DFT results

Crystal  Symmetry  Functional  Curie–Weiss temperature [K]
Fe7O2F14  P-1, #2  r2SCAN+U  -385